[harmonic transition-state theory on RPBE//rev-vdW-DF2] reaction Si3H8* → SiH3SiH2SiH2* + H* on Si-terminated PtSi(011) (axes b < a < c) precovered with 3.8 CH2CHCH2 per nm², 1.58 nm² of surface per periodic cell (remark: the saddle has no imaginary mode on a rigid slab; the reactant is unbound in this method, so this means little): log10 of the forward rate constant in s⁻¹ (200 °C) = -4.0, log10 of the forward rate constant in s⁻¹ (300 °C) = -1.4, log10 of the forward rate constant in s⁻¹ (400 °C) = 0.4
[harmonic transition-state theory on rev-vdW-DF2] elementary step SiFI3* → SiFI2* + I* at the Co/Si-terminated (110) surface of CoSi2 (remark: this method missed its lab check on barriers): log10 of the forward rate constant in s⁻¹ (200 °C) = 11.9, log10 of the forward rate constant in s⁻¹ (300 °C) = 12.1, log10 of the forward rate constant in s⁻¹ (400 °C) = 12.3, log10 of the backward rate constant in s⁻¹ (300 °C, per site at unit coverages) = -1.4, log10 of the reaction probability per collision from the gas (300 °C) = 0.0
[harmonic transition-state theory on r²SCAN+rVV10//rev-vdW-DF2] bond cleavage in HCOOH* to yield HCOO* and H* on Ir(111) with an acetylacetonate adlayer of 1.9 ligands nm⁻², 1.61 nm² cell, acac: acetylacetonate (remark: the same calculation in rev-vdW-DF2 missed its lab check on clean surfaces' barriers): log10 of the forward rate constant in s⁻¹ (200 °C) = 9.7, log10 of the forward rate constant in s⁻¹ (300 °C) = 10.3, log10 of the forward rate constant in s⁻¹ (400 °C) = 10.7, log10 of the backward rate constant in s⁻¹ (300 °C, per site at unit coverages) = 3.2
[harmonic transition-state theory on optB88-vdW//rev-vdW-DF2] surface reaction CH3C(CH3)NCH_ads → CH3C(CH3)N_ads + CH_ads on NiAl(100), Al termination (remark: the same calculation in rev-vdW-DF2 missed its lab check on barriers; a structure isn't fully relaxed): log10 of the forward rate constant in s⁻¹ (200 °C) = 5.8, log10 of the forward rate constant in s⁻¹ (300 °C) = 7.2, log10 of the forward rate constant in s⁻¹ (400 °C) = 8.2, log10 of the backward rate constant in s⁻¹ (300 °C, per site at unit coverages) = -4.0
[harmonic transition-state theory on r²SCAN+rVV10//rev-vdW-DF2] H2* → 2H* step on Rh(211) precovered with hexafluoroacetylacetonate (hfac) at 2.2 per nm², 1.78 nm² cell, hfac: hexafluoroacetylacetonate (remark: the same calculation in rev-vdW-DF2 missed its lab check on clean surfaces' barriers; it may split as it lands; the search may have missed a lower arrangement of the layer; the slab's lower magnetic state isn't used): log10 of the forward rate constant in s⁻¹ (200 °C) = 13.0, log10 of the forward rate constant in s⁻¹ (300 °C) = 13.1, log10 of the forward rate constant in s⁻¹ (400 °C) = 13.1
[harmonic transition-state theory on r²SCAN+rVV10//rev-vdW-DF2] cleavage of AlH(CH3)2* into Al(CH3)2* and H* on the (111) face of Al/Sc-terminated Al3Sc predosed with 2.5 Me-amd per square nanometre, 2.03 nm² cell, Me-amd: N,N'-dimethylacetamidinate (remark: the same calculation in rev-vdW-DF2 missed its lab check on clean surfaces' barriers): log10 of the forward rate constant in s⁻¹ (200 °C) = 12.9, log10 of the forward rate constant in s⁻¹ (300 °C) = 12.9, log10 of the forward rate constant in s⁻¹ (400 °C) = 12.9, log10 of the backward rate constant in s⁻¹ (300 °C, per site at unit coverages) = 9.9, log10 of the reaction probability per collision from the gas (300 °C, if the layer doesn't block it) = 0.0
[harmonic transition-state theory on RPBE//rev-vdW-DF2] reaction HfH(NH2)(Cp)* → HfH(NH2)* + (Cp)* on Hf/N-terminated HfN(100) (remark: a much lower path may exist; DFT didn't follow the whole path): log10 of the forward rate constant in s⁻¹ (200 °C) = -5.3, log10 of the forward rate constant in s⁻¹ (300 °C) = -2.1, log10 of the forward rate constant in s⁻¹ (400 °C) = 0.2, log10 of the backward rate constant in s⁻¹ (300 °C, per site at unit coverages) = 6.9
[harmonic transition-state theory on optB88-vdW//rev-vdW-DF2] decomposition of CH3CH(CH3)N* into CH3C(CH3)N* and H* over Ni/Si-terminated NiSi(010) (lattice constants ordered b < a < c) (remark: the same calculation in rev-vdW-DF2 missed its lab check on barriers): log10 of the forward rate constant in s⁻¹ (200 °C) = 3.6, log10 of the forward rate constant in s⁻¹ (300 °C) = 5.2, log10 of the forward rate constant in s⁻¹ (400 °C) = 6.4, log10 of the backward rate constant in s⁻¹ (300 °C, per site at unit coverages) = 4.9